[r²SCAN+SOC] Bi4Sc5Se (001) surface (I4/mmm), 14.6 Å film: DOS within ~0.2 eV of EF = 0.291 states/eV per atom
[r2SCAN] Pt4Rh4Mo (100) surface (I4/mmm), 4.1 Å film: DOS within ~0.2 eV of EF = 1.750 states/eV per atom
[r2SCAN] Zr6GaBi2 (P-62m): DOS within ~0.2 eV of EF = 0.350 states/eV per atom
[LDA] Zr4CN3 (110) surface (P4/mmm), 9.2 Å film: DOS within ~0.2 eV of EF = 0.297 states/eV per atom
[HSE06] GaInV4C2 (11-20) surface (P-6m2), 4.4 Å film (remark: doubtful): DOS within ~0.2 eV of EF = 0.273 states/eV per atom
[HSE06] GaAg3Sr (100) surface (I4mm), 9.4 Å film (remark: doubtful): DOS within ~0.2 eV of EF = 0.292 states/eV per atom
[r2SCAN] Al2CuCoRu2 (P4/mmm): DOS within ~0.2 eV of EF = 1.005 states/eV per atom
[r2SCAN] Fe2PtPd (P4/mmm), (110) surface, 7.6 Å film: DOS within ~0.2 eV of EF = 0.752 states/eV per atom, spin polarisation near the Fermi level = -67.36 %, max. atomic spin moment ms = 3.336 μ_B
[r2SCAN] In2Pd7Ba3, (100) film, about 14 Å thick (on the ordered crystal's own axes) (remark: doubtful: a label or description may not fit the structure that was computed): DOS within ~0.2 eV of EF = 0.464 states/eV per atom
[r2SCAN] Y3GaSe2 (Immm), (010) surface, 11.5 Å film: DOS within ~0.2 eV of EF = 0.277 states/eV per atom
[r²SCAN+SOC] Cu3Rh (100) surface (I4/mmm), 5.5 Å film: DOS within ~0.2 eV of EF = 0.997 states/eV per atom
[r²SCAN+rVV10] Ni2RhNb (Pmmn): DOS within ~0.2 eV of EF = 0.439 states/eV per atom
[r2SCAN] ZnPd2V (110) surface (P4/mmm), 5.8 Å film: DOS within ~0.2 eV of EF = 0.846 states/eV per atom
[LDA] Ag2CaGe2 (I4/mmm): DOS within ~0.2 eV of EF = 0.298 states/eV per atom
[optB88-vdW] Al2MgBaSi (010) surface (Imm2), 9.2 Å film (remark: doubtful): DOS within ~0.2 eV of EF = 0.576 states/eV per atom
[PBEsol] CoAuIn2Sb2 (11-20) surface (R-3m), 8.9 Å film: DOS within ~0.2 eV of EF = 0.584 states/eV per atom
[WC] Pd2InGa (P63/mmc): DOS within ~0.2 eV of EF = 0.275 states/eV per atom
[rVV10] WTa4Se10 (Cm), sheet, 2 layers: DOS within ~0.2 eV of EF = 0.550 states/eV per atom
[HSE06] Al2GaMg2 (001) surface (P2/m), 13.8 Å film: DOS within ~0.2 eV of EF = 0.409 states/eV per atom
[rMS-RPBEl] HfBaAs2 (11-20) surface (P63/mmc), 10.0 Å film: DOS within ~0.2 eV of EF = 0.205 states/eV per atom
[HSE06] Co3Ru2, (001) film, about 13 Å thick ({110} on the underlying cubic axes), with Cu for the outermost Ru: DOS within ~0.2 eV of EF = 0.356 states/eV per atom, spin polarisation near the Fermi level = -18.84 %, max. atomic spin moment ms = 2.118 μ_B
[HSE06] NbAgSe3 (100) surface (Cmcm), 5.2 Å film: DOS within ~0.2 eV of EF = 0.385 states/eV per atom
[HSE06] GaRuMg, (100) film, about 10 Å thick (on the ordered crystal's own axes), with Al for the outermost Ga: DOS within ~0.2 eV of EF = 0.305 states/eV per atom
[r2SCAN] CrP2 (100) surface (C2/m), 10.6 Å film: DOS within ~0.2 eV of EF = 0.383 states/eV per atom